* Al substituting for Sc at the asymmetric 35.4° grain boundary (1 -4 1)/(-11 -4 5) (Σ27) in L12 Al3Sc, lowest-energy configuration found, 1.88 antisites/nm²: RPBE (remark: not checked against measurements) segregation energy from a substitutional site in bulk Al3Sc (negative if bound) (mean per antisite atom) -1.24 eV